First-principles data

r2SCAN predicts that Co2AgNi (P4/mmm) has a D(E) averaged from about 0.2 eV below to about 0.2 eV above E_F of 0.980 states/eV per atom, a spin polarization near the Fermi level of -75.48 % and a highest spin moment of any atom of 2.071 Bohr magnetons.
r2SCAN gives RaAgSF (P4/nmm, No. 129) (-1.5% uniaxial strain along [001]) a hole conductivity effective mass (directional harmonic mean) of 0.816 m0, an E_strain of 0.707 meV per atom and a uniaxial stress (tension positive) of -0.586 GPa.
PBEsol gives MgBeZn2Se4 (I-42m) an elastic stiffness c13 of 51.46 GPa, an elastic stiffness c33 of 80.03 GPa, an elastic stiffness c44 of 38.25 GPa, an isotropic Poisson ratio (VRH) of 0.309, a polycrystalline P-wave velocity of 4.678 km s⁻¹ and a S-wave velocity of the polycrystalline material of 2.462 km s⁻¹.
vdW-DF3-opt1 gives C4Cl6 (C2/m, No. 12) (at 1.5 GPa) (remark: doubtful) a hole conductivity effective mass (directional harmonic mean) of 1.722 m0.
HSE06+D3(BJ) predicts that C8H6Se2 (P2_1/c, No. 14) (on the lattice of C8H6S2) has a computed minimum direct energy gap of 3.204 eV.
HSE06+D3 gives carbon tetrabromide (CBr4) (C2/c, No. 15) (at 8 GPa) an electron effective mass m* of 1.22 m0.
SevenNet-0 (machine-learned potential) predicts that Hf6RhPb2 (P-62m) has a heat of formation of -0.29 eV atom⁻¹.
MACE-MPA-0 (machine-learned potential) predicts that the Hf-Co-Cu compound Hf3Co8Cu (R3m, No. 160) (remark: without LO-TO splitting) has a top zone-centre optical mode of 300 cm-1.